| compound | symmetry | system | theory | computed minimum direct band gap [eV] |
|---|---|---|---|---|
| H2As2ZrO6 | P-3m1 | - | HSE06+D3 | 6.126 |
| monoclinic Sc₂AlGaN₄ | C2/m | +2.4% biaxial strain in the (001) plane, other dimensions held | mBEEF | 2.082 |